Compound	System	Method	Remark	Result
AlN in the flat-layer P6_3/mmc-type hexagonal structure (planarity imposed), 50% of cation sites occupied by Cr	zero external stress, random alloy modelled by one Al<sub>24</sub>Cr<sub>24</sub>N<sub>48</sub> SQS	r2SCAN+rVV10	the same calculation in HSE06 missed its lab check; a structure has almost no gap, so the k-mesh may be too coarse	computed band gap (counting any defect levels) 0.1 eV
polar o-ZrO<sub>2</sub> with 6.25% of the cations replaced by Y and 1.56% of the O sites left vacant as compensation	on a (001) polar-phase template at -3% epitaxial strain, in its own energetically favored orientation, one Zr<sub>30</sub>Y<sub>2</sub>O<sub>63</sub> quasirandom configuration	HSE06 on r2SCAN+rVV10 geometries	not checked against measurements	computed band gap (counting any defect levels) 4.9 eV
(010)-oriented 180° domain boundary in polar orthorhombic ZrO<sub>2</sub>, space group Pca2_1	unflipped tetragonal pattern, half-cell-shifted polar layers, under +3% (a) and 0% (b) strain orthogonal to the polar axis	r2SCAN+rVV10	not checked against measurements	computed band gap (of a single domain, on the supercell's k-mesh) 4.4 eV; computed band gap (with the walls, on the supercell's k-mesh) 4.4 eV; valence band edge relative to a single domain's 0.02 eV; conduction band edge relative to a single domain's 0.02 eV
polar orthorhombic (Pca21) Hf0.5Zr0.5O2 with Ge on 9.38% of the cation sites	stress-free, one quasi-random Zr15Hf14Ge3O64 cell	DFT-LDA	not checked against measurements	computed band gap (counting any defect levels) 3.8 eV